PBEsol predicts that the lead titanium zirconium oxide Pb₂TiZrO₆ [No. 123] has a density of 8.176 g/cm³, a mean distance to the nearest neighbour of 2.140 Å, a lattice constant a of 4.055 Å, a lattice constant c of 8.024 Å and a mean distance from the Ti site to its 6 nearest neighbours of 1.986 Å. PET-MAD-S 1.6 (machine-learned potential) predicts that zinc-blende GaSb [F-43m] (-1.5% uniaxial strain along [110]) has an energy relative to the unstrained cell of 1.681 meV/atom and a uniaxial stress, positive in tension of -1.205 GPa.